Formula & Symmetry & Functional & Calculated energy difference ΔE (absorption onset minus band gap) [eV] & Direct absorption edge (α = 10 μm⁻¹) [eV] & Direct contribution to the absorption coefficient at 589 nm [per μm] & Ideal PCE at 0.5 μm absorber thickness (direct transitions only) [%] \\
\hline
K$_{2}$Tl$_{3}$PuO$_{6}$ & C2/m & r²SCAN shifted to the HSE06 gap & 0.39 & 2.99 & 0.00 & 11.8 \\